Computed values

the gas-phase protolysis SiCl(CH3)3 + HBr → SiBr(CH3)3 + HCl / ωB97X-D3(BJ) / Si-Cl distance (reacting bond in the first reactant) 2.08 Å / Si-Cl Mayer bond order (reacting bond in the first reactant) 1.09 / Hirshfeld charge on the Si in the first reactant 0.39 e / H-Br distance (reacting bond in the second reactant) 1.42 Å / H-Br Mayer bond order (reacting bond in the second reactant) 0.99